First-principles data

Q³ α-cristobalite SiO2(101) surface (4.9 SiOH nm⁻²), band of the O-H stretch of weakly hydrogen-bonded OH bonded to Si (one mode per cell) at the reacting site before the step O-MoCl4* + H2O → O-MoCl3(OH)* + HCl (earlier: MoCl5 binds at O-H and loses Cl as HCl), lateral cell size 1.6 nm² by rev-vdW-DF2 (remark: not checked against measurements) → IR intensity per cell from the dynamic dipole normal to the surface 5.8 km/mol